In-doped SiGe (F-43m, 2.2×10²⁰ cm⁻³, 0.926% of Si sites substituted), ordered alloy, neutral dopants in a periodic supercell, undoped r2SCAN lattice parameters, without SOC; TASK on r²SCAN geometries (remark: the same calculation in HSE06 missed its lab check); m*_opt (holes): 0.277 m0; bare plasma energy: 1.04 eV
substitutionally doped 2H-WSe2 (P63/mmc, As on Se, site fraction 6.25%, N_As = 2.0×10²¹ cm⁻³), bulk layered material, ordered neutral dopants, lattice constants fixed at pristine r2SCAN+rVV10 values, SOC neglected; HSE06 on r²SCAN+rVV10 geometries (remark: this method missed its lab check; the sampled k-points may miss some valleys); m*_opt (holes): 0.772 m0; bare plasma energy: 1.90 eV